| Formula | Theory | Remark | Standard deviation among sites of the energy per H to fill the vacancy from gaseous H$_{2}$, empty vacancy at q = 0, filled vacancy at q = +1, Fermi level at the conduction band edge [eV] | Standard deviation among sites of the energy per H to fill the vacancy from gaseous H$_{2}$, empty vacancy at q = +2, filled vacancy at q = +1, Fermi level at the conduction band edge [eV] |
|---|---|---|---|---|
| single hydrogen atom at an oxygen vacancy site in amorphous In-Al-Zn oxide, cation ratio In:Al:Zn = 3:1:2 | DD-PBE0 | a learned potential made the glass; not checked against measurements | 0.61 | 0.52 |
| single hydrogen atom at an oxygen vacancy site in amorphous In-Sn-Zn oxide, cation ratio In:Sn:Zn = 4:1:1 | DD-PBE0 | a learned potential made the glass; not checked against measurements | 0.29 | 0.47 |